- a-InGaZnO₄ at a low density of 5.53 g/cm³, Ga atom (bonded to 4 O; 2.74 Å from the defect) at interstitial H (charge +1; as a hydroxyl; nearest metals Zn at 2.3 Å, Zn at 2.4 Å, In at 2.5 Å, Ga at 2.7 Å and Ga at 3.4 Å): LAK on r2SCAN geometries (remark: such values missed their lab check; a learned potential made the glass; the sign means little, as η is near 1) ⁷¹Ga quadrupolar coupling constant C_Q -15.0 MHz